Simulation summary

Crystal, Space group, Functional, Result
ScAuZn2, F-43m, r2SCAN, λ at the reflectance dip 500 nm; minimum reflectance of the dip 41 %
La6CoIn2Ga, R-3, r2SCAN, mean La Bader volume 28.0 Å^3; mean Co Bader volume 22.8 Å^3; mean In Bader volume 35.0 Å^3; mean Ga Bader volume 31.5 Å^3
Fr3O8Rb2, C2/m, r2SCAN+rVV10, mean Fr Bader volume 41.2 Å^3; mean Rb Bader volume 25.6 Å^3; mean O Bader volume 16.9 Å^3
Br2I4K2Tc, C2/m, r2SCAN+rVV10, ΔE to next VB (same spin) 0.19 eV